bare W(110), reaction HfCp2Cl2 → C10H9Cl2Hf* + H* (by C-H scission; HfCp2Cl2 = dichlorobis(cyclopentadienyl)hafnium) at a full inhibitor layer of aniline (bound by aniline → C6H6N* + ½ H2; 2.7 per nm²), 1.48 nm² cell by optB88-vdW//r²SCAN+rVV10 (remark: not checked against measurements) => energy of the transition state with respect to the separated reactants 0.96 eV, energy barrier with respect to the adsorbed state 1.98 eV, shift of the transition-state energy by the inhibitor, inhibited less uninhibited surface, each at its best site 2.49 eV, reaction energy from the separated reactants to the adsorbed products -0.24 eV
clean TiN(100) surface, reaction Mo(CO)6 → Mo(CO)5* + CO* at a full inhibitor layer of benzenethiol (bound by PhSH → C6H5S* + ½ H2; 2.8 per nm²), less one molecule per cell,, surface cell area 1.78 nm² by r²SCAN+rVV10 (remark: not checked against measurements; the inhibitors move aside, over an unknown barrier) => energy of the transition state with respect to the separated reactants -0.03 eV, shift of the transition-state energy by the inhibitor, inhibited less uninhibited surface, each at its best site 1.06 eV, reaction energy from the separated reactants to the adsorbed products -0.98 eV
bare Ru(0001) slab, reaction C3H7O* + H2 → iPrOH + H* at a full inhibitor layer of isopropanol (bound by iPrOH → C3H7O* + ½ H2; 3.8 per nm²), surface cell area 1.57 nm² by optB88-vdW//r²SCAN+rVV10 (remark: r2SCAN+rVV10 missed its lab check on layers' densities and losses; a lower path may exist) => energy of the transition state with respect to the separated reactants 0.36 eV
methylated amorphous SiO2 with 2.8 × 10¹⁴ Si-CH3/cm² and 1.4 × 10¹⁴ OH/cm² (SiOCH model), reaction CCTBA → Co2(CO)5(C6H10)* + CO (CCTBA = dicobalt hexacarbonyl tert-butylacetylene) at a full inhibitor layer of (dimethylamino)trimethylsilane (bound by SiMe3(NMe2) + H* → SiC3H9* + C2H7N; 0.7 per nm²), surface cell area 1.45 nm² by r²SCAN+rVV10 (remark: not checked against measurements; one patch of a glass that a learned potential made; the slab may have a lower form) => energy of the transition state with respect to the separated reactants 1.54 eV, energy barrier with respect to the adsorbed state 2.36 eV, shift of the transition-state energy by the inhibitor, inhibited less uninhibited surface, each at its best site 0.70 eV, reaction energy from the separated reactants to the adsorbed products 1.21 eV, net reaction energy with reactants and products at infinite separation 1.44 eV